Cu on Si's site in Si2N2O (Cmc21) (charge +1, spin 2, about C1 symmetry, nucleus: Cu with 1 O at 1.78 Å and 3 N at 1.85 to 1.97 Å, part of the defect and with the most spin) was studied in r²SCAN on HSE06 geometries (remark: transition-metal guests' couplings missed their lab check; much of the isotropic part may be the PAW potential's error; the orbital term is left out, and may be large), where its isotropic hyperfine coupling constant a$_{iso}$ for ⁶³Cu equals -128 MHz. Substitutional copper (Cu$_{C}$) in cubic diamond (C) (charge -1, spin 1, about C2v symmetry, nucleus: Cu with 8 C at 1.76 to 2.49 Å, part of the defect and with the most spin) was studied in DD-PBE0 on HSE06 geometries (remark: transition-metal guests' couplings missed their lab check; much of the isotropic part may be the PAW potential's error; the orbital term is left out, and may be large), where its isotropic hyperfine coupling constant a$_{iso}$ for ⁶³Cu equals -90.6 MHz.